r2SCAN+SOC predicts that In substituting for Au (site 6 of 7) in Au13Cu2 (P-1) (1 in 26) has an electronic density of states near the Fermi level (within about 0.4 eV) of 0.276 states/eV per atom.